First-principles data

compound  space group  method  computed energy gap [eV]
Mg2ZnO3  C2/c  GAM  2.7